DFT results

- Ga$_{2}$Mg$_{2}$CaBa (space group P$\bar{3}$m1): r²SCAN quadrupole coupling size (Ca) 0.602 MHz, highest NQR line (Ca) 0.129 MHz, field gradient Vzz (Mg) 1.34 ×10²¹ V/m², field gradient's asymmetry (Mg) 0.00, quadrupole coupling size (Mg) 6.43 MHz, highest NQR line (Mg) 1.93 MHz
- Zn$_{2}$AuPtMg$_{2}$Sc$_{2}$ (space group P$\bar{4}$m2): r²SCAN quadrupole coupling size (Mg) 0.844 MHz, highest NQR line (Mg) 0.228 MHz
- Bi$_{2}$TbO$_{4}$Br (space group P4/mmm): r²SCAN quadrupole coupling size (O) 4.13 MHz, highest NQR line (O) 1.11 MHz, field gradient Vzz (Br) 3.77 ×10²¹ V/m², field gradient's asymmetry (Br) 0.00, quadrupole coupling size (Br) 28.1 MHz, highest NQR line (Br) 14.1 MHz
- FeMn$_{3}$Nb$_{2}$ (space group P6$_{3}$/mmc): r²SCAN quadrupole coupling size (Mn) 15.7 MHz, highest NQR line (Mn) 4.36 MHz, field gradient Vzz (Fe) -4.44 ×10²¹ V/m², field gradient's asymmetry (Fe) 0.10
- CuPt-ordered GaInSb$_{2}$: r²SCAN+rVV10 quadrupole coupling size (Ga) 3.91 MHz, highest NQR line (Ga) 1.96 MHz
- Ta$_{6}$Ca$_{4}$O$_{19}$ (space group I23): r²SCAN quadrupole coupling size (Ta) 1575 MHz, highest NQR line (Ta) 308 MHz
- MoTe4Br (space group P-1): r²SCAN+rVV10 quadrupole coupling size (Br) 131 MHz, highest NQR line (Br) 74.4 MHz
- LuI$_{3}$ (space group R$\bar{3}$): r²SCAN+rVV10 quadrupole coupling size (I) 307 MHz, highest NQR line (I) 91.6 MHz